r²SCAN on r²SCAN+rVV10 geometries gives a C atom (in C6H18N3Ti; bonded to 3 H and N; 5.1 Å above the adsorbate-free surface's top heavy atom; one of 5 alike) of reacted TiCp(NMe2)3 (split into C6H18N3Ti (on Si and Ti) and C5H5 (on Ti)) on clean (001)-oriented C54 TiSi<sub>2</sub> surface (areal coverage of 0.64 per square nanometer) (remark: the thin slab distorts; the surface is metastable, as it has a lower form; other products may be lower; the hole is probably overscreened in this small cell; a charge-transfer final state, so the main line may lie higher) a Bader charge of C with the core hole (hole charge included) of -0.75 e and an extra electrons in the adsorbate's Bader volumes with the core hole relative to the ground state (overestimate of charge transfer) of 0.74. r²SCAN on r²SCAN+rVV10 geometries gives a C atom (in C8H26N4Zr; bonded to 3 H and N; one of 8 alike) of reacted Zr(NMe2)4 (turned into C8H26N4Zr (with H2 from the slab, on O)) on hydroxylated monoclinic HfO<sub>2</sub>(-111) slab carrying 2.3 terminal OH groups, 2.3 bridging OH groups and 2.3 H<sub>2</sub>O molecules per square nanometer of surface (areal coverage of 0.76 per square nanometer) (remark: other products may be lower) a ground-state partial charge on C from Bader analysis of 0.34 e, a Bader charge of C with the core hole (hole charge included) of -0.79 e, an extra electrons in the adsorbate's Bader volumes with the core hole relative to the ground state (overestimate of charge transfer) of 0.11 and a spread of initial-state C 1s binding-energy shifts over like sites (maximum minus minimum) of 0.54 eV. r²SCAN on r²SCAN+rVV10 geometries gives a C atom (bonded to 3 H and N; one of 2 alike) of intact adsorbed SiMe3(NMe2) on pristine (10-10) facet of β-phase Si<sub>3</sub>N<sub>4</sub> (areal coverage of 0.76 per square nanometer) (remark: a bond of the surface opens) a ground-state partial charge on C from Bader analysis of 0.23 e, a Bader charge of C with the core hole (hole charge included) of -0.83 e and an extra electrons in the adsorbate's Bader volumes with the core hole relative to the ground state (overestimate of charge transfer) of 0.12. r²SCAN on r²SCAN+rVV10 geometries predicts that a C atom (bonded to O and Co, and to Ru of the surface; one of 2 alike) of intact adsorbed dicobalt hexacarbonyl tert-butylacetylene on clean RuAl(110) (areal coverage of 1.00 per square nanometer) (remark: partly dissociated, with a bond stretched by over 18%; at best metastable, as a reacted form is lower) has a ground-state partial charge on C from Bader analysis of 0.65 e, a Bader charge of C with the core hole (hole charge included) of -0.04 e and an extra electrons in the adsorbate's Bader volumes with the core hole relative to the ground state (overestimate of charge transfer) of 1.06. r²SCAN on r²SCAN+rVV10 geometries predicts that a C atom (in C8H18N2W; bonded to N and 3 C; one of 2 alike) of the adsorbed product of the step O-H* + O-W(NtBu)2(NMe2)* → (O)2W(NtBu)2* + HNMe2 (earlier: W(NtBu)2(NMe2)2 binds at O-H and loses NMe2 as HNMe2) on amorphous InGaZnO<sub>4</sub> with 6.9 OH groups/nm² (areal coverage of 0.86 per square nanometer) (remark: one small patch, and a learned potential made the glass; the surface is metastable, as it has a lower form; the product may have lower forms) has a ground-state partial charge on C from Bader analysis of 0.49 e, a Bader charge of C with the core hole (hole charge included) of -0.66 e, an extra electrons in the adsorbate's Bader volumes with the core hole relative to the ground state (overestimate of charge transfer) of 0.21 and a spread of initial-state C 1s binding-energy shifts over like sites (maximum minus minimum) of 0.16 eV. r²SCAN on r²SCAN+rVV10 geometries gives a C atom (in C2H5S; bonded to 3 H and C) of reacted EtSH (split into C2H5S (on Ti) and H (on Ti)) on clean (0001) surface of titanium (areal coverage of 0.84 per square nanometer) (remark: other products may be lower) a ground-state partial charge on C from Bader analysis of -0.03 e, a Bader charge of C with the core hole (hole charge included) of -1.14 e and an extra electrons in the adsorbate's Bader volumes with the core hole relative to the ground state (overestimate of charge transfer) of 0.48. r²SCAN on r²SCAN+rVV10 geometries predicts that a C atom (in CH3; bonded to 3 H, and to Ga of the surface) of reacted Pt(MeCp)Me3 (split into C8H13Pt (on Ga and N) and CH3 (on Ga)) on bare GaN(10-10) (coverage 1.01 per nm²) (remark: other products may be lower) has a ground-state partial charge on C from Bader analysis of -0.45 e, a Bader charge of C with the core hole (hole charge included) of -1.22 e and an extra electrons in the adsorbate's Bader volumes with the core hole relative to the ground state (overestimate of charge transfer) of 0.34. r²SCAN on r²SCAN+rVV10 geometries predicts that a C atom (bonded to H and 2 C; one of 5 alike) of intact adsorbed aniline on fluorinated wurtzite ZnO(10-10) with 11.9 F per nm² (areal coverage of 0.75 per square nanometer) (remark: the surface is metastable, as it has a lower form; a bond of the surface opens) has a ground-state partial charge on C from Bader analysis of -0.15 e, a Bader charge of C with the core hole (hole charge included) of -1.26 e, an extra electrons in the adsorbate's Bader volumes with the core hole relative to the ground state (overestimate of charge transfer) of 0.10 and a spread of initial-state C 1s binding-energy shifts over like sites (maximum minus minimum) of 0.28 eV. r²SCAN on r²SCAN+rVV10 geometries gives a C atom (in C4H10Ga; bonded to 2 H, C and Ga; one of 2 alike) of the adsorbed product of the step GaEt3 → GaEt2* + Et* on bare TiN(100) (coverage 0.86 per nm²) (remark: the product may have lower forms) a ground-state partial charge on C from Bader analysis of -0.32 e, a Bader charge of C with the core hole (hole charge included) of -1.14 e, an extra electrons in the adsorbate's Bader volumes with the core hole relative to the ground state (overestimate of charge transfer) of 0.64 and a spread of initial-state C 1s binding-energy shifts over like sites (maximum minus minimum) of 0.13 eV. r²SCAN on r²SCAN+rVV10 geometries predicts that a C atom (in C11H10Co2O5; bonded to O and Co, and to Co of the surface) of the adsorbed product of the step CCTBA → CO* + C11H10Co2O5* (CCTBA dissociates at its Co-C bond) on clean (0001) surface of cobalt (areal coverage of 1.19 per square nanometer) (remark: the product may have lower forms) has a ground-state partial charge on C from Bader analysis of 0.72 e, a Bader charge of C with the core hole (hole charge included) of 0.04 e and an extra electrons in the adsorbate's Bader volumes with the core hole relative to the ground state (overestimate of charge transfer) of 1.07. r²SCAN on r²SCAN+rVV10 geometries gives a C atom (in C5HF6O2; bonded to H and 2 C) of reacted hexafluoroacetylacetone (enol) (split into C5HF6O2 (on Y) and H (on O)) on hydroxylated cubic bixbyite Y<sub>2</sub>O<sub>3</sub>(111) (3.1 bridging OH/nm²) (areal coverage of 0.52 per square nanometer) (remark: other products may be lower; less sure, as electrons probably drifted into a level that the hole pulls down) a Bader charge of C with the core hole (hole charge included) of -1.25 e and an extra electrons in the adsorbate's Bader volumes with the core hole relative to the ground state (overestimate of charge transfer) of 0.18. r²SCAN on r²SCAN+rVV10 geometries gives a C atom (in C9H17N2Zr; bonded to 3 H and N; one of 4 alike) of the adsorbed product of the step Ge-H* + ZrCp(NMe2)3 → Ge-Zr(C5H5)(NMe2)2* + HNMe2 on germanium (100) surface in the 2×1 reconstruction with one hydrogen atom bonded to each dimer atom (areal coverage of 0.78 per square nanometer) (remark: the product may have lower forms) a ground-state partial charge on C from Bader analysis of 0.31 e, a Bader charge of C with the core hole (hole charge included) of -0.75 e, an extra electrons in the adsorbate's Bader volumes with the core hole relative to the ground state (overestimate of charge transfer) of 0.15 and a spread of initial-state C 1s binding-energy shifts over like sites (maximum minus minimum) of 0.39 eV. r²SCAN on r²SCAN+rVV10 geometries predicts that a C atom (in C8H20N2Si; bonded to 2 H, N and C; one of 4 alike) of reacted SiH2(NEt2)2 (split into C8H20N2Si (on Ir) and 2 × H (on Ir)) on clean (111) surface of iridium (areal coverage of 0.63 per square nanometer) (remark: other products may be lower; a charge-transfer final state, so the main line may lie higher) has a Bader charge of C with the core hole (hole charge included) of -0.73 e and an extra electrons in the adsorbate's Bader volumes with the core hole relative to the ground state (overestimate of charge transfer) of 0.51. r²SCAN on r²SCAN+rVV10 geometries predicts that a C atom (bonded to 2 F and 2 C; one of 4 alike) of intact adsorbed octafluorocyclobutane on pristine anatase TiO<sub>2</sub>(101) (areal coverage of 0.86 per square nanometer) has a ground-state partial charge on C from Bader analysis of 1.33 e, a Bader charge of C with the core hole (hole charge included) of 0.42 e, an extra electrons in the adsorbate's Bader volumes with the core hole relative to the ground state (overestimate of charge transfer) of 0.04 and a spread of initial-state C 1s binding-energy shifts over like sites (maximum minus minimum) of 0.24 eV. r²SCAN on r²SCAN+rVV10 geometries gives a C atom (in COS; bonded to O and S, and to Si of the surface) of reacted COS (inserted into a surface Si-Si bond) on OH- and H-passivated Si(100)-2×1 (one of each per dimer, OH lining one side of the row and H the other) (areal coverage of 0.85 per square nanometer) (remark: the surface is metastable, as it has a lower form; other products may be lower; less sure, as electrons probably drifted into a level that the hole pulls down) a Bader charge of C with the core hole (hole charge included) of -0.83 e and an extra electrons in the adsorbate's Bader volumes with the core hole relative to the ground state (overestimate of charge transfer) of 0.68. r²SCAN on r²SCAN+rVV10 geometries predicts that a C atom (in C12H31MoN4, which has no bond to the surface; bonded to 3 H and N; C-N 1.48 Å; one of 3 alike) of reacted Mo(NtBu)2(NMe2)2 (turned into C12H31MoN4 (with H from the slab, with no bond to the surface)) on Ru(0001) fully covered with fcc-site H (areal coverage of 0.63 per square nanometer) (remark: other products may be lower; a charge-transfer final state, so the main line may lie higher) has a Bader charge of C with the core hole (hole charge included) of -0.82 e and an extra electrons in the adsorbate's Bader volumes with the core hole relative to the ground state (overestimate of charge transfer) of 0.45. r²SCAN on r²SCAN+rVV10 geometries gives a C atom (bonded to 3 H and Al; one of 2 alike) of intact adsorbed AlMe2(OiPr) on clean (111) surface of copper (areal coverage of 0.67 per square nanometer) a ground-state partial charge on C from Bader analysis of -0.73 e, a Bader charge of C with the core hole (hole charge included) of -1.36 e and an extra electrons in the adsorbate's Bader volumes with the core hole relative to the ground state (overestimate of charge transfer) of 0.40. r2SCAN meta-GGA predicts that a pair made of Mg on the Si site and O on the C site in 4H-SiC (4H polytype, charge 0, on the Si site with 4 C at 1.88 to 1.89 Å and the C site with 4 Si at 1.88 to 1.90 Å, atom: C with 3 Si at 1.80 to 1.82 Å and 1 Mg at 2.06 Å, 2.1 Å from the defect) has a ground-state q<sub>Bader</sub>(C) of -2.76 e and a Δq<sub>Bader</sub>(C) relative to the pristine bulk of -0.03 e. r²SCAN on r²SCAN+rVV10 geometries predicts that a C atom (in C2H6GaO3; bonded to 3 H and Ga) of the adsorbed product of the step O-GaMe2* + O3 → O-GaMe(OOOMe)* (earlier: GaMe3 binds at O-H and loses Me as CH4) on hydroxylated β-Ga<sub>2</sub>O<sub>3</sub>(010) at a terminal OH coverage of 5.8 nm⁻² and a bridging OH coverage of 5.8 nm⁻² (areal coverage of 0.73 per square nanometer) (remark: the product may have lower forms) has a ground-state partial charge on C from Bader analysis of -0.41 e, a Bader charge of C with the core hole (hole charge included) of -1.23 e and an extra electrons in the adsorbate's Bader volumes with the core hole relative to the ground state (overestimate of charge transfer) of 0.19. r²SCAN on r²SCAN+rVV10 geometries predicts that a C atom (in C4H12NOSi; bonded to N and 3 C) of the adsorbed product of the step O-SiH2(NHtBu)* + OH → O-SiH(NHtBu)(OH)* + H (earlier: SiH2(NHtBu)2 binds at O-H and loses NHtBu as tBuNH2) on α-cristobalite SiO<sub>2</sub> (101) with silanol number α<sub>OH</sub> = 4.9 nm⁻² (single silanols) (areal coverage of 0.61 per square nanometer) (remark: the product may have lower forms) has a ground-state partial charge on C from Bader analysis of 0.42 e, a Bader charge of C with the core hole (hole charge included) of -0.71 e and an extra electrons in the adsorbate's Bader volumes with the core hole relative to the ground state (overestimate of charge transfer) of 0.09. r2SCAN meta-GGA gives a pair made of C on the N site and O on the N site in hexagonal BN (at the measured lattice, charge 0, atom: C with 3 B at 1.43 to 1.48 Å, part of the defect) a ground-state q<sub>Bader</sub>(C) of -2.50 e. r²SCAN on r²SCAN+rVV10 geometries predicts that a C atom (in C6H18N3Si; bonded to 3 H and N; C-N 1.45 Å) of reacted SiH(NMe2)3 (split into C6H18N3Si (on Pt) and H (on Pt)) on clean (111) surface of platinum (areal coverage of 0.94 per square nanometer) (remark: other products may be lower; the hole is probably overscreened in this small cell) has a Bader charge of C with the core hole (hole charge included) of -0.76 e and an extra electrons in the adsorbate's Bader volumes with the core hole relative to the ground state (overestimate of charge transfer) of 0.48. r²SCAN on r²SCAN+rVV10 geometries predicts that a C atom (in C4H10O3P; bonded to 3 H and C) of reacted BuPO3H2 (split into C4H10O3P (on Mo) and H (on O)) on 0.5 ML O(3-fold hollow)/Mo(110)-(2×1) (areal coverage of 0.55 per square nanometer) (remark: other products may be lower; the hole is probably overscreened in this small cell) has a Bader charge of C with the core hole (hole charge included) of -1.10 e and an extra electrons in the adsorbate's Bader volumes with the core hole relative to the ground state (overestimate of charge transfer) of 0.16. r²SCAN on r²SCAN+rVV10 geometries predicts that a C atom (bonded to O and Mo, and to N of the surface; C-O 1.33 Å, C-Mo 2.22 Å, C-surface N 1.35 Å) of intact adsorbed Mo(CO)6 on bare AlN(10-10) (coverage 1.08 per nm²) (remark: a bond of the surface opens; less sure, as electrons probably drifted into a level that the hole pulls down) has a Bader charge of C with the core hole (hole charge included) of 0.07 e and an extra electrons in the adsorbate's Bader volumes with the core hole relative to the ground state (overestimate of charge transfer) of 0.93. r2SCAN meta-GGA predicts that C in an interstitial position in NbSi<sub>2</sub> (P6<sub>2</sub>22) (ground-state configuration, C adjacent to 4 Si) has a partial charge on carbon from Bader analysis of -2.46 e and a Bader atomic volume of carbon of 13.4 Å^3. r²SCAN on r²SCAN+rVV10 geometries predicts that a C atom (bonded to 3 H and Ga, and to Ta of the surface; one of 2 alike) of intact adsorbed GaMe3 on bare cubic TaN(100), distorted (coverage 0.65 per nm²) (remark: the thin slab distorts; the surface is metastable, as it has a lower form) has a ground-state partial charge on C from Bader analysis of -0.47 e, a Bader charge of C with the core hole (hole charge included) of -1.26 e and an extra electrons in the adsorbate's Bader volumes with the core hole relative to the ground state (overestimate of charge transfer) of 0.40. r²SCAN on r²SCAN+rVV10 geometries predicts that a C atom (in C2HF3O2; bonded to 3 F and C) of reacted CF3COOH (inserted into a surface Si-N bond) on non-crystalline Si<sub>2</sub>N<sub>2</sub>O with 1.7 NH<sub>2</sub>, 3.4 OH and 3.4 NH terminations per nm² (areal coverage of 0.85 per square nanometer) (remark: one small patch, and a learned potential made the glass; the surface is metastable, as it has a lower form; other products may be lower) has a ground-state partial charge on C from Bader analysis of 1.88 e, a Bader charge of C with the core hole (hole charge included) of 0.95 e and an extra electrons in the adsorbate's Bader volumes with the core hole relative to the ground state (overestimate of charge transfer) of 0.23. r²SCAN on r²SCAN+rVV10 geometries gives a C atom (bonded to O and 2 C, and to O of the surface) of intact adsorbed hexafluoroacetylacetone (enol) on clean Cu<sub>2</sub>O(111) (areal coverage of 0.81 per square nanometer) (remark: another termination may be more stable; the surface is metastable, as it has a lower form; includes a rearrangement of the slab; at best metastable, as a reacted form is lower) a ground-state partial charge on C from Bader analysis of 1.07 e. r²SCAN on r²SCAN+rVV10 geometries predicts that a C atom (in C3H9Si; bonded to 3 H and Si; one of 3 alike) of reacted SiMe3Cl (split into C3H9Si (on O) and Cl (on In)) on hydroxylated bixbyite In2O3(111), with 3.4 bridging OH per nm² (coverage 0.56 per nm²) (remark: other products may be lower) has a ground-state partial charge on C from Bader analysis of -0.75 e, a Bader charge of C with the core hole (hole charge included) of -1.39 e, an extra electrons in the adsorbate's Bader volumes with the core hole relative to the ground state (overestimate of charge transfer) of 0.11 and a spread of initial-state C 1s binding-energy shifts over like sites (maximum minus minimum) of 0.22 eV. r²SCAN on r²SCAN+rVV10 geometries gives a C atom (in C5H2F6O2; bonded to 3 F and C; one of 2 alike) of reacted hexafluoroacetylacetone (enol) (inserted into a surface Ge-Si bond) on (OH + H)/Si<sub>0.5</sub>Ge<sub>0.5</sub>(100) (Si–OH and Ge–H on each dimer, alternate sides of the row) (areal coverage of 0.82 per square nanometer) (remark: one random arrangement of the alloy; other products may be lower; less sure, as electrons probably drifted into a level that the hole pulls down) a Bader charge of C with the core hole (hole charge included) of 0.84 e and an extra electrons in the adsorbate's Bader volumes with the core hole relative to the ground state (overestimate of charge transfer) of 0.18. r²SCAN on r²SCAN+rVV10 geometries predicts that a C atom (in C8H17Cu2N2; bonded to H, N and 2 C; one of 2 alike) of the adsorbed product of the step O-H* + [Cu(iPr-amd)]2 → O-Cu2(iPr-amd)* + HiPr-amd (iPr-amd = N,N'-diisopropylacetamidinato) on (0001)-oriented α-Al<sub>2</sub>O<sub>3</sub> with its surface hydroxylated to 15.3 bridging OH per nm² (areal coverage of 0.73 per square nanometer) (remark: the product may have lower forms) has a ground-state partial charge on C from Bader analysis of 0.42 e, a Bader charge of C with the core hole (hole charge included) of -0.74 e and an extra electrons in the adsorbate's Bader volumes with the core hole relative to the ground state (overestimate of charge transfer) of 0.12.